formula  symmetry  case  method  remark  result
Mo2NbS3Se3  P3m1  -  PBE+rVV10L  -  electronic density of states near the Fermi level (within about 0.2 eV) 0.288 states/eV per atom
GePd3SnZn3  Pm  +2.4% biaxial strain in the (001) plane  DFT-PBE  -  electronic density of states near the Fermi level (within about 0.2 eV) 0.308 states/eV per atom
La2Sc2SnSi  I4mm  +1% biaxial strain in the (001) plane, other dimensions held  DFT-PBEsol  -  electronic density of states near the Fermi level (within about 0.2 eV) 1.391 states/eV per atom; elastic strain energy 2.101 meV atom⁻¹; mean biaxial stress (tension positive) 1.294 GPa
As2NiV  Pmn21  -0.8% uniaxial strain along [100]  DFT-PBE  -  electronic density of states near the Fermi level (within about 0.2 eV) 0.524 states/eV per atom; spin polarization around the Fermi energy -48.66 %; maximum site-projected spin moment 0.982 Bohr magnetons
In2NP  P-6m2  -  SCAN  doubtful  electronic density of states near the Fermi level (within about 0.2 eV) 0.138 states/eV per atom
CaCdPb  P-62m  -  DFT-PBEsol  doubtful  electronic density of states near the Fermi level (within about 0.2 eV) 0.210 states/eV per atom
ordered Ta0.5Nb0.5C  P-6m2  +3% shear strain between [11-20] and [1-100]  DFT-PBEsol  -  electronic density of states near the Fermi level (within about 0.2 eV) 0.806 states/eV per atom; avg. Fermi velocity v_F 3.420 10⁵ m/s; elastic strain energy 5.090 meV atom⁻¹; shear stress component 4.839 GPa
CaGa2Al2  C2/m  -  DFT-PBE  doubtful  electronic density of states near the Fermi level (within about 0.2 eV) 0.241 states/eV per atom